{"compound": "Sc2Ru3Ir", "space_group": "P63/mmc", "method": "r2SCAN", "L*": 84, "a* coordinate in CIELAB color space": 0.00, "colour coordinate b*": 3, "chroma in the CIE L*a*b* colour space": 3}
{"compound": "Mg2CuAu4In", "space_group": "R-3m", "method": "r2SCAN", "L*": 90, "a* coordinate in CIELAB color space": -3, "colour coordinate b*": 1, "chroma in the CIE L*a*b* colour space": 3}
{"compound": "monoclinic Ag2Ni4Si7", "space_group": "C2/m", "method": "r2SCAN", "L*": 77, "a* coordinate in CIELAB color space": -2, "colour coordinate b*": 3, "chroma in the CIE L*a*b* colour space": 4}
{"compound": "Y3Pd5Cu2", "space_group": "P4/mbm", "method": "r2SCAN", "L*": 79, "a* coordinate in CIELAB color space": -1, "colour coordinate b*": 8, "chroma in the CIE L*a*b* colour space": 8}
{"compound": "tetragonal ZrGeSb", "space_group": "P4/nmm", "method": "r2SCAN", "L*": 76, "a* coordinate in CIELAB color space": 0.00, "colour coordinate b*": -2, "chroma in the CIE L*a*b* colour space": 2}
{"compound": "tetragonal In14ZnMg", "space_group": "P4/mmm", "method": "r2SCAN", "L*": 96, "a* coordinate in CIELAB color space": 0.00, "colour coordinate b*": 0.00, "chroma in the CIE L*a*b* colour space": 0.00}
{"compound": "orthorhombic Al2Cu3Ni", "space_group": "Cmmm", "method": "r2SCAN", "L*": 77, "a* coordinate in CIELAB color space": -4, "colour coordinate b*": -4, "chroma in the CIE L*a*b* colour space": 6}
{"compound": "trigonal Pt2Ba3", "space_group": "P-3m1", "method": "r2SCAN", "L*": 61, "a* coordinate in CIELAB color space": -6, "colour coordinate b*": -13, "chroma in the CIE L*a*b* colour space": 14}
{"compound": "cubic SnAu", "space_group": "Fm-3m", "method": "r2SCAN", "L*": 93, "a* coordinate in CIELAB color space": -3, "colour coordinate b*": -2, "chroma in the CIE L*a*b* colour space": 3}
{"compound": "hexagonal CuIr2Mg3Y3", "space_group": "P-62m", "method": "r2SCAN", "L*": 81, "a* coordinate in CIELAB color space": -2, "colour coordinate b*": 2, "chroma in the CIE L*a*b* colour space": 3}
{"compound": "Hf2IrB2", "space_group": "P4/mbm", "method": "r2SCAN", "L*": 76, "a* coordinate in CIELAB color space": 1, "colour coordinate b*": 8, "chroma in the CIE L*a*b* colour space": 8}
{"compound": "tetragonal GaNb5Si2", "space_group": "I4/mcm", "method": "r2SCAN", "L*": 78, "a* coordinate in CIELAB color space": 1, "colour coordinate b*": 2, "chroma in the CIE L*a*b* colour space": 2}
{"compound": "orthorhombic In5RhSc6", "space_group": "Cmmm", "method": "r2SCAN", "L*": 75, "a* coordinate in CIELAB color space": 2, "colour coordinate b*": 1, "chroma in the CIE L*a*b* colour space": 3}
{"compound": "cubic RhCaAs", "space_group": "P2_13", "method": "r2SCAN", "L*": 75, "a* coordinate in CIELAB color space": 5, "colour coordinate b*": 1, "chroma in the CIE L*a*b* colour space": 5}
{"compound": "CuTa4Se8", "space_group": "P63/mmc", "method": "r2SCAN", "L*": 63, "a* coordinate in CIELAB color space": 0.00, "colour coordinate b*": -5, "chroma in the CIE L*a*b* colour space": 5}
{"compound": "YNiPtGa", "space_group": "P63mc", "method": "r2SCAN", "L*": 79, "a* coordinate in CIELAB color space": -1, "colour coordinate b*": 9, "chroma in the CIE L*a*b* colour space": 9}